Calculated properties

## Ni5(SeO3)4Br2 [P-1]
r2SCAN+U results
energy of formation: -1.04 eV per atom

## ordered Hf0.5Zr0.5In [Cmmm]
r2SCAN meta-GGA results
energy of formation: -0.35 eV per atom